Within DFT (PBEsol), Heusler DyPd2Pb is found to have a calculated band gap of 0.00 eV.

Within rev-vdW-DF2, Lu2CCl2 (space group R-3m) (+1% uniaxial strain along [1-100]) is found to have a calculated band gap of 0.86 eV.

TaV3O8 (space group R-3, No. 148) was studied in hybrid DFT (HSE06), where its calculated band gap equals 0.00 eV.

Within HSE12, Pb2SnSiSb4 (space group I-4, No. 82) (at 4.5 GPa) is found to have a calculated band gap of 0.00 eV.